orthorhombic HfRbF5 (Cmce, orthorhombic); r2SCAN meta-GGA (remark: without LO-TO splitting); top zone-centre optical mode: 625 1/cm
monoclinic BiKO2 (C2/c, monoclinic), temperature: 300; Boltzmann equation in PET-MAD, on a structure that the potential relaxed and DFT didn't; average κL at room temperature (MLIP, BTE): 1.96 W/(m·K); κL along the highest-κL direction (BTE, MLIP, 300 K): 3.20 W/(m·K); MLIP-BTE phonon thermal conductivity at room temperature, minimised over all directions: 1.06 W/(m·K); ratio of maximum to minimum directional lattice thermal conductivity at room temperature from the Boltzmann transport equation with a machine learning interatomic potential: 3.01; κL,avg (300 K, isotopically pure, BTE, MLIP): 1.96 W/(m·K); average phonon linewidth-to-frequency ratio at room temperature from the Boltzmann transport equation with a machine-learned interatomic potential: 5.0 %
triclinic C4H5O2N3 (P1, triclinic); HSE06+D3; heat of formation: -0.43 eV per atom
orthorhombic NbSrO3F (Cmc21, orthorhombic); HSE06 hybrid DFT; calculated band gap: 4.87 eV
monoclinic ordered Ba0.5Ca0.5F4 (P2/m, monoclinic); r²SCAN+rVV10; volume per atom: 16.8 Å³/atom
rhombohedral Zr4CON2 (R-3m, rhombohedral); r2SCAN meta-GGA; heat of formation: -1.88 eV per atom
cubic SbTeI (F-43m, cubic); r²SCAN+rVV10, averaged at 300 K; avg. mh*: 2.28 m0
monoclinic KAuI4O12 (C2, monoclinic); r2SCAN meta-GGA; largest squared coupling factor of the longitudinal thickness mode: 11.6 %; maximum longitudinal piezoelectric strain coefficient: 17.2 pC/N; e33,max: 0.63 C/m2; maximum e31,f: 0.39 C/m2; maximum longitudinal piezoelectric voltage coefficient: 190.0 mV m/N; maximum piezoelectric energy-harvesting FOM (e31,f)²/(ε_0ε_r): 2.3 GPa
orthorhombic PdKH2 (Cmcm, orthorhombic); r²SCAN+rVV10; calculated band gap: 0.00 eV
YZnSb (P63/mmc); r²SCAN, from the optical spectrum; intraband plasma frequency: 3.06 eV
tetragonal TiGa2ZnN4 (P-42m, tetragonal); DD-r²SCANH with spin-orbit coupling; difference between the lowest direct and fundamental band gaps (E_dir − Eg) in DD-r2SCANH: 0.21 eV
tetragonal ZrPbBa2O6 (P4/mbm, tetragonal); r2SCAN meta-GGA; static dielectric constant ε0: 32.4
orthorhombic BeLiNaF4 (Pnma, orthorhombic); HSE06 hybrid DFT; calculated band gap: 9.98 eV
tetragonal ordered Hg0.2Zn0.8Te (I-4, tetragonal), temperature: 300, bands: hse06, carriers: electrons, doping: 19; r²SCAN's bands fitted to HSE06's (with spin-orbit coupling); input bandgap (HSE06+SOC): 1.48 eV
orthorhombic SnCsSb (Imm2, orthorhombic); r²SCAN+rVV10; magnetic moment per atom: 0.00 μ_B/atom
AlSnAsO6 (P312); HSE06 hybrid DFT; volume per atom: 9.8 Å³/atom